DFT results

Si hopping along O-Si⁴⁺-O in amorphous SiO2, model C (around 33: Si-O-Si 126° and 155°) | DFT-HSE06 | formation energy relative to the atom in crystalline Si 3.68 eV | energy change in the hop 0.190 eV | migration barrier 1.76 eV
B_Si at the a-Ti0.50Si0.50/Si contact (plane 5, site 2, 4 Si neighbours, sample 20) | a tunnelling model on HSE06+SOC | log10 of the contact resistivity in Ω cm² -9.42
S-doped a-Ni0.50Ge0.50/Ge contact (sample 3, dopant on Ge site 2 in the film, coordination 2 Ni + 3 Ge) | r2SCAN (our DFT code, on VASP's structure) | segregation energy from the bulk -1.82 eV | shift of the electron barrier -0.132 eV
B for Ge in the film (site 3, with 5 Ti and 2 Ge as neighbours) at a contact of amorphous Ti0.50(Si,Ge)0.50 on Si0.5Ge0.5, sample 3 | HSE06+SOC | segregation energy from the bulk -0.23 eV | shift of the electron barrier -0.05 eV
O migrating along the Si⁰–Si³⁺–O path at the Si(111)/SiO2 interface (model E, entry 33, Si–Si = 2.43 Å, Si–O–Si = 131°) | DFT-HSE06 | formation energy relative to the atom in crystalline Si -2.01 eV | energy change in the hop 6.56 eV | migration barrier 7.20 eV
Ga diffusion step at a thick interface between Si(001) and SiO2 (model E, Si²⁺→O→Si²⁺ pathway across site 19, Si-O-Si 150°) | HSE06 (VASP, on a learned potential's structure, mesh: 2) | formation energy relative to the atom in crystalline Si 3.43 eV
O2 on 1/4 ML O/Re(0001) | HSE06 (our DFT code) (remark: may be unconverged) | work function before O2 arrives 5.30 eV
oxygen on a monolayer of Co on Rh(111) at -4% strain | r2SCAN (our DFT code, free layers: 2, k points: 12, layers: 4) | O adsorption energy at 1/4 ML -2.96 eV
S-doped a-Ti0.50(Si,Ge)0.50/Si0.5Ge0.5 contact sample 13 (dopant on Si site 2, plane 3, coordination: 1 Ge + 3 Si) | HSE06+SOC | segregation energy from the bulk -1.93 eV | shift of the electron barrier -0.680 eV
Si/amorphous Ti0.62Si0.38 interface (sample 2) with Sn in place of Si at site 1 of layer 1 (neighboring atoms: 2 Ti and 5 Si) | r2SCAN (VASP, unrelaxed, k points: 2, spin orbit: False) | segregation energy from the bulk 0.36 eV | shift of the electron barrier -0.026 eV
chemisorbed oxygen on V(110) | HSE06 (VASP, free layers: 2, layers: 6) | O adsorption energy at 1/4 ML -5.46 eV | change in work function at 1/4 ML -0.44 eV
insertion of Al(CH3) into the H3Si–PH2 bond | CCSD(T) (PySCF, basis: cc-pV(T+d)Z) | reaction energy -136.01 kJ/mol
H3Si–Cl bond insertion by BF | MP2 (Psi4) | reaction energy -186.46 kJ/mol
atomic oxygen on the Rh monolayer supported on Ru(0001) at a strain of +4% | the mean of r2SCAN and BEEF-vdW | O adsorption energy at 1/4 ML -1.95 eV | change in work function at 1/4 ML 0.41 eV | energy of swapping the top two layers under oxygen -0.020 eV/atom
chemisorbed oxygen on Nb(110) | the mean of r2SCAN and BEEF-vdW | O adsorption energy at 1/4 ML -4.78 eV | O adsorption energy from 1/4 to 1/2 ML -4.58 eV | O adsorption energy from 1/2 to 1 ML -3.86 eV | change in work function at 1/4 ML -0.08 eV | upright O vibration at 1/4 ML 465 cm⁻¹ | energy of swapping the top two layers under oxygen 0.00 eV/atom
O* on strained Os(0001) (ε = +2%) | the mean of r2SCAN and BEEF-vdW | O adsorption energy from 1/2 to 1 ML -1.60 eV | energy of swapping the top two layers under oxygen 0.00 eV/atom
Σ3(111) twin boundary in copper with oxygen replacing the host atom at the small-volume site in a 7-fold supercell | r2SCAN (our DFT code, on a learned potential's structure, coarse mesh) | segregation energy per defect 0.0900 eV | boundary energy 0.0400 J/m²
oxygen adsorbed on a Pt bilayer on Zn(0001) at a strain of +4% | the mean of r2SCAN and BEEF-vdW | O adsorption energy at 1/4 ML -0.89 eV | O adsorption energy from 1/4 to 1/2 ML 0.02 eV | O adsorption energy from 1/2 to 1 ML 1.14 eV | change in work function at 1/4 ML 0.02 eV | upright O vibration at 1/4 ML 486 cm⁻¹ | energy of swapping the top two layers under oxygen 0.00 eV/atom
B hopping along Si²⁺-O-Si³⁺ at a Si(110)/SiO2 interface, model E (across 18: Si-O-Si 137°) with charge +1 | DFT-HSE06 | migration barrier 1.02 eV
Mo Σ3(110) twist GB with N_i at site 1 | r2SCAN (our DFT code, on a learned potential's structure, mesh ang: 32) | segregation energy per defect -0.63 eV
O adlayer on a monolayer Zr film on the Hf(0001) substrate | the mean of r2SCAN and BEEF-vdW | O adsorption energy at 1/4 ML -5.89 eV | O adsorption energy from 1/4 to 1/2 ML -5.74 eV | O adsorption energy from 1/2 to 1 ML -5.07 eV | change in work function at 1/4 ML -0.20 eV | upright O vibration at 1/4 ML 426 cm⁻¹ | energy of swapping the top two layers under oxygen -0.053 eV/atom
Ga-doped a-Ti0.50Si0.50/Si contact (sample 6, dopant on Si site 7 in the film, coordination 7 Ti + 3 Si) | HSE06+SOC | segregation energy from the bulk -0.93 eV | shift of the electron barrier 0.01 eV
insertion of AlCl into the H3Si–SiH2F bond | CCSD(T) at the basis limit | insertion barrier 94.45 kJ/mol | reaction energy -60.28 kJ/mol
Cu Σ27(115) GB with S segregated to the large-volume substitutional site in the 2× supercell | r2SCAN (our DFT code, on a learned potential's structure, mesh ang: 15) | segregation energy per defect -0.72 eV | boundary energy 0.48 J/m²
Al for Si in plane 2 (site 2, with 1 Ti and 4 Si as neighbours) at a contact of amorphous Ti0.50Si0.50 on Si, sample 7 | DFT-r2SCAN | volume added by the dopant 1.99 Å³ | energy left once the dopant is taken out 0.014 eV | volume change left once the dopant is taken out, in size 2.2 Å³
amorphous Ti0.50(Si,Ge)0.50 contact to Si0.5Ge0.5 with Si replaced by P at film site 19 (neighbouring atoms 7 Ti, 1 Ge and 1 Si, wide sample 3) | HSE06+SOC | segregation energy from the bulk -1.13 eV | shift of the electron barrier -0.002 eV
a (11-23) grain boundary in Ru with P in hole 2 and S for its tight atom | r2SCAN (CP2K, on a learned potential's structure, mesh ang: 28, transmission mesh ang: 130) | specific resistance 0.905 fΩ m²
Sb for Si in the film (site 1, with 1 Ti and 3 Si as neighbours) at a contact of amorphous Ti0.50Si0.50 on Si, sample 10 | r2SCAN (our DFT code, unrelaxed, k points: 4, spin orbit: False) | segregation energy from the bulk -0.69 eV | shift of the electron barrier -0.199 eV
P hopping along Si¹⁺-O-Si²⁺ at a rough Si(001)/SiO2 interface (across 19: Si-O-Si 146°) | HSE06 (VASP, on relaxed structures, arrangements: 3, force limit: 0.15, test path: True) | migration barrier 0.56 eV
oxygen adsorbed on a Cu bilayer on Co(0001) at a strain of +3% | the mean of r2SCAN and BEEF-vdW | O adsorption energy at 1/4 ML -1.66 eV | O adsorption energy from 1/4 to 1/2 ML -0.24 eV | O adsorption energy from 1/2 to 1 ML 1.17 eV | energy of swapping the top two layers under oxygen 0.00 eV/atom
atomic oxygen on the Ru(0001) surface following a 1.5 L O2 exposure at 200 K | the mean of r2SCAN and BEEF-vdW | adsorption energy of the last O atoms -2.26 eV | mean O adsorption energy -2.57 eV
Bi migration along the Si⁰–Si²⁺–O path at the Si(001)/SiO2 interface (model B, entry 64, Si–Si bond length 2.35 Å, Si–O–Si bond angle 160°) | DFT-HSE06 | formation energy relative to the atom in crystalline Si 3.77 eV